Q: What does DFT-HSE06 give for MgPdAgIn (space group F$\bar{4}$3m, No. 216)?
A: The elastic constant C$_{44}$ is 58.80 GPa and the Poisson's ratio (Voigt–Reuss–Hill average) is 0.344.

Experiment gives NbB (Cmcm) a resistivity of 64.5 μΩ cm (CrB type, 298 K).
Task: estimate the DFT-PBEsol result for CrB-type NbB (space group Cmcm, No. 63).
Answer: ρ(300 K) 8.9 μΩ·cm

Task: estimate the DFT-HSE06 result for Mg$_3$Se$_2$Te (space group Imm2, No. 44).
Answer: incompressibility 44 GPa

Q: What does DFT-PBEsol give for Sc$_3$In$_2$GaN$_6$ (space group P2/m, No. 10)?
A: The mean atomic volume is 11.4 Å^3/atom.

Task: estimate the DFT-HSE06 result for MnV$_3$P$_2$ (space group I4mm, No. 107).
Answer: magnetic moment per atom 0.85 μ_B/atom

Task: estimate the DFT-PBEsol result for Zn$_5$S$_3$Te$_2$ (space group C2, No. 5).
Answer: mean atomic volume 22.3 Å^3/atom

Task: estimate the optB86b-vdW result for SrMg$_2$H$_6$ (space group P4/mmm, No. 123).
Answer: formation enthalpy -0.40 eV atom⁻¹

Task: estimate the PET-OMat-S (machine-learned potential) result for Y$_2$Co$_2$RhSn (space group C2/m, No. 12) (at the lattice parameters of Y$_2$Co$_2$RhGe).
Answer: lowest ω$_{opt}$(Γ) (< 0 if imaginary) 59.16 1/cm

Q: What does DFT-r2SCAN give for MnHgSeTe (space group P3m1, No. 156) (remark: not the ground state)?
A: The formation enthalpy is -0.46 eV atom⁻¹.

Q: What does DFT-PBEsol give for hexagonal LiO (space group P6$_3$/mmc, No. 194) ((0001) plane strained biaxially by +0.8%) (remark: doubtful)?
A: The average lattice thermal conductivity at 300 K is 5.203 W m⁻¹ K⁻¹, the c-axis phonon thermal conductivity κ$_{ph}$ at T = 300 K is 4.346 W m⁻¹ K⁻¹ and the isotropic average of the lattice thermal conductivity tensor at 300 K in the absence of isotopic disorder is 5.245 W m⁻¹ K⁻¹.

Q: What does r2SCAN+D3(BJ) give for Sc$_4$O$_4$IBr$_3$ (space group Cm, No. 8)?
A: The mean atomic volume is 20.5 Å^3/atom.

Q: What does DFT-PBEsol give for CaLaNb$_2$O$_6$ (space group R32, No. 155)?
A: The lowest ω$_{opt}$(Γ) (< 0 if imaginary) is -56.91 1/cm.